DFT results

- W2RuPt (space group I4/mmm): r²SCAN near-Fermi-level density of states (DOS, window half-width ≈ 0.2 eV) 0.421 states/eV per atom, mean carrier speed at the Fermi energy 7.186 10⁵ m/s, ħω_p (directional average) 6.500 eV, Drude ħω_p (ab-plane component) 6.785 eV, intraband plasma frequency ωp (E ∥ c) 5.889 eV, bulk resistivity × MFP, directional mean 9.393 10⁻¹⁶ Ω m²
- Zr₄AsN₂S (space group P6̄m2): HSE06 near-Fermi-level density of states (DOS, window half-width ≈ 0.2 eV) 0.331 states/eV per atom
- Au₂Al (space group I4/mcm): SCAN (remark: doubtful) near-Fermi-level density of states (DOS, window half-width ≈ 0.2 eV) 0.209 states/eV per atom
- AlVGe (space group P4/nmm): optPBE-vdW near-Fermi-level density of states (DOS, window half-width ≈ 0.2 eV) 0.721 states/eV per atom
- Mg₃AgAl₃Ge₂ (space group P6̄2m): HSE06 near-Fermi-level density of states (DOS, window half-width ≈ 0.2 eV) 0.265 states/eV per atom
- L12 TiNi3 (space group Pm-3m): TM (remark: doubtful: the average over energy may be far from the value at the Fermi level itself, and can even change the other way) near-Fermi-level density of states (DOS, window half-width ≈ 0.2 eV) 0.415 states/eV per atom, mean carrier speed at the Fermi energy 2.055 10⁵ m/s
- Lu₂IrNi₃ (space group R3̄m), on the lattice of Sc2IrNi3: HSE06 near-Fermi-level density of states (DOS, window half-width ≈ 0.2 eV) 0.494 states/eV per atom
- Mo4WRu (space group P4/mmm), on the lattice of Ta4WRu: rev-vdW-DF2 near-Fermi-level density of states (DOS, window half-width ≈ 0.2 eV) 1.059 states/eV per atom
- Ti₄MoAl (space group P4/mmm): rev-vdW-DF2 near-Fermi-level density of states (DOS, window half-width ≈ 0.2 eV) 1.283 states/eV per atom
- Ru₂CuAl₃ (space group Cmmm), on the lattice of Ru2AuAl3: r²SCAN near-Fermi-level density of states (DOS, window half-width ≈ 0.2 eV) 0.321 states/eV per atom
- Hf₂TiN (space group Cmmm): LDA (VWN) near-Fermi-level density of states (DOS, window half-width ≈ 0.2 eV) 0.648 states/eV per atom, mean carrier speed at the Fermi energy 3.003 10⁵ m/s
- MoHfTaC₃ (space group Imm2): r²SCAN near-Fermi-level density of states (DOS, window half-width ≈ 0.2 eV) 0.374 states/eV per atom, ħω_p (directional average) 5.536 eV, bulk resistivity × MFP, directional mean 9.796 10⁻¹⁶ Ω m²
- RuAl₇ (space group Pmmm): r2SCAN+SOC near-Fermi-level density of states (DOS, window half-width ≈ 0.2 eV) 0.380 states/eV per atom
- Pt₅InGe (space group P4/mmm): SCAN near-Fermi-level density of states (DOS, window half-width ≈ 0.2 eV) 0.408 states/eV per atom
- Ba₂CuZnAl₂ (space group P6̄m2): GGA-PBEsol near-Fermi-level density of states (DOS, window half-width ≈ 0.2 eV) 1.003 states/eV per atom, ħω_p (directional average) 4.146 eV, Drude ħω_p (ab-plane component) 4.705 eV, bulk resistivity × MFP, directional mean 13.48 10⁻¹⁶ Ω m², ab-plane ρ × λ 11.62 10⁻¹⁶ Ω m²
- MnInAl₂ (space group I4/mmm): LAK near-Fermi-level density of states (DOS, window half-width ≈ 0.2 eV) 0.433 states/eV per atom, mean carrier speed at the Fermi energy 7.956 10⁵ m/s, spin polarization around the Fermi energy -16.18 %, largest local magnetic moment (spin contribution) 3.658 μ_B
- Sr₂Fe₂OS₂Cl₂ (space group I4/mmm), -1% uniaxial strain along [001]: v2-sregTM near-Fermi-level density of states (DOS, window half-width ≈ 0.2 eV) 0.513 states/eV per atom, spin polarization around the Fermi energy -25.29 %, largest local magnetic moment (spin contribution) 3.481 μ_B
- PtRhCuAl₃ (space group Pmm2), on the lattice of PtAgCuAl3: r2SCAN+SOC near-Fermi-level density of states (DOS, window half-width ≈ 0.2 eV) 0.455 states/eV per atom
- MgNi₂Ga (space group P4/mmm), on the lattice of MgPd2Ga: SOGGA near-Fermi-level density of states (DOS, window half-width ≈ 0.2 eV) 0.657 states/eV per atom, mean carrier speed at the Fermi energy 4.227 10⁵ m/s, largest local magnetic moment (spin contribution) 0.000 μ_B
- Hf2As2Se (space group P-3m1): r²SCAN near-Fermi-level density of states (DOS, window half-width ≈ 0.2 eV) 0.018 states/eV per atom
- HP-LaPdSn: HSE06 near-Fermi-level density of states (DOS, window half-width ≈ 0.2 eV) 0.215 states/eV per atom
- AuCd-type MoPt, -2.4% biaxial strain in the (010) plane, other dimensions held: LDA near-Fermi-level density of states (DOS, window half-width ≈ 0.2 eV) 0.747 states/eV per atom, mean carrier speed at the Fermi energy 3.631 10⁵ m/s
- MgLaAgAu (space group R3m): N12-SX near-Fermi-level density of states (DOS, window half-width ≈ 0.2 eV) 0.588 states/eV per atom, mean carrier speed at the Fermi energy 6.397 10⁵ m/s
- TaW₄ (space group I4/m): SG4 near-Fermi-level density of states (DOS, window half-width ≈ 0.2 eV) 0.366 states/eV per atom
- D022 VAl₃, +1.6% uniaxial strain along [100], other dimensions held: LDA near-Fermi-level density of states (DOS, window half-width ≈ 0.2 eV) 0.254 states/eV per atom, mean carrier speed at the Fermi energy 1.984 10⁵ m/s, elastic strain energy 2.704 meV per atom, stress along the uniaxial loading direction (positive for tension) 3.818 GPa
- Ta2TiSi2C5 (space group P3m1): r2SCAN+rVV10+SOC near-Fermi-level density of states (DOS, window half-width ≈ 0.2 eV) 0.287 states/eV per atom
- Hg₂SnSiBi₄ (space group I4̄): LDA near-Fermi-level density of states (DOS, window half-width ≈ 0.2 eV) 0.179 states/eV per atom
- NaZr2BiTe2 (space group R-3m): LDA near-Fermi-level density of states (DOS, window half-width ≈ 0.2 eV) 0.372 states/eV per atom
- Sc₂SbBi (space group P6₃/mmc), +0.5% biaxial strain in the (0001) plane: BEEF-vdW near-Fermi-level density of states (DOS, window half-width ≈ 0.2 eV) 0.232 states/eV per atom, elastic strain energy 0.365 meV per atom, ⟨σ∥⟩ (tension positive) 0.435 GPa
- CePdAs (space group P6₃/mmc): HISS near-Fermi-level density of states (DOS, window half-width ≈ 0.2 eV) 0.250 states/eV per atom, spin polarization around the Fermi energy 42.67 %, largest local magnetic moment (spin contribution) 1.001 μ_B
- Ti5Ru (space group Cmmm): LDA near-Fermi-level density of states (DOS, window half-width ≈ 0.2 eV) 1.286 states/eV per atom
- Ba₂SnSbO₆ (space group Fm3̄m): BLYP near-Fermi-level density of states (DOS, window half-width ≈ 0.2 eV) 0.085 states/eV per atom